DFT results

| crystal | system | theory | remark | electron affinity [eV] |
|---|---|---|---|---|
| ordered W₀.₅Mo₀.₅O₃ | two-dimensional crystal | TPSS | doubtful | 8.7 |
| AlN (aluminum nitride) | two-dimensional crystal | PBEsol | - | 2.4 |
| ZrSe₂ (zirconium diselenide) | two-dimensional crystal | RPBE | - | 5.0 |
| GaTe (gallium telluride) | two-dimensional crystal, biaxial strain ε∥ = +3% | PBE+D4 | - | 4.0 |